DFT results

Calculations on Cu4Hg2SiGeS8 (Pm) with HSE06 (remark: without LO-TO splitting) yield a highest optical phonon frequency at Γ of 516 cm-1.